Simulation summary

We ran r2SCAN on TaNbVRu (P4mm) and found that its electrons per atom (filled shells, Ru 4d) is 7.3 and its band centre from the Fermi level (filled shells, Ru 4d) is -3.19 eV.
We ran r2SCAN on tetragonal LaRhPdSnSb (P4/nmm, tetragonal) and found that its electrons per atom (filled shells, Pd 4d) is 9.4, its band centre from the Fermi level (filled shells, Pd 4d) is -3.09 eV, its electrons per atom (filled shells, Sn 5s) is 1.3, its band centre from the Fermi level (filled shells, Sn 5s) is -7.86 eV, its electrons per atom (filled shells, Sn 5p) is 2.6 and its band centre from the Fermi level (filled shells, Sn 5p) is -3.07 eV.
We ran r2SCAN on tetragonal CoPd7 (I4/mmm, tetragonal) and found that its electrons per atom (filled shells, Co 3d) is 7.5, its band centre from the Fermi level (filled shells, Co 3d) is -2.79 eV, its electrons per atom (filled shells, Pd 4d) is 9.3 and its band centre from the Fermi level (filled shells, Pd 4d) is -2.64 eV.
When orthorhombic Ce3Sn5 (Cmcm, orthorhombic) is calculated with r2SCAN, the electrons per atom (filled shells, Ce 5d) is 2.2, the band centre from the Fermi level (filled shells, Ce 5d) is -2.41 eV, the electrons per atom (filled shells, Ce 4f) is 1.2, the band centre from the Fermi level (filled shells, Ce 4f) is -0.53 eV, the electrons per atom (filled shells, Sn 5s) is 1.4 and the band centre from the Fermi level (filled shells, Sn 5s) is -7.49 eV.
We ran r2SCAN on Ba3Pd2Sn7 (Cmmm) and found that its electrons per atom (filled shells, Sn 5p) is 2.9 and its band centre from the Fermi level (filled shells, Sn 5p) is -2.21 eV.
When tetragonal Sm2Cu2In (P4/mbm, tetragonal) is calculated with r2SCAN, the electrons per atom (filled shells, Sm 5d) is 2.3, the band centre from the Fermi level (filled shells, Sm 5d) is -2.07 eV, the electrons per atom (filled shells, Cu 3d) is 9.7, the band centre from the Fermi level (filled shells, Cu 3d) is -3.32 eV, the electrons per atom (filled shells, In 5s) is 1.2 and the band centre from the Fermi level (filled shells, In 5s) is -5.62 eV.
When tetragonal ordered Zr0.75Ti0.25Au (P4mm, tetragonal) is calculated with r2SCAN, the electrons per atom (filled shells, Zr 4d) is 3.1, the band centre from the Fermi level (filled shells, Zr 4d) is -1.97 eV, the electrons per atom (filled shells, Ti 3d) is 2.8, the band centre from the Fermi level (filled shells, Ti 3d) is -1.34 eV, the electrons per atom (filled shells, Au 5d) is 9.6 and the band centre from the Fermi level (filled shells, Au 5d) is -5.13 eV.
When orthorhombic Ag2RuO4 (Pnma, orthorhombic) is calculated with r2SCAN, the electrons per atom (filled shells, Ag 4d) is 9.8, the band centre from the valence band top (filled shells, Ag 4d) is -2.35 eV, the electrons per atom (filled shells, Ru 4d) is 5.5, the band centre from the valence band top (filled shells, Ru 4d) is -5.08 eV, the electrons per atom (filled shells, O 2p) is 4.8 and the band centre from the valence band top (filled shells, O 2p) is -3.96 eV.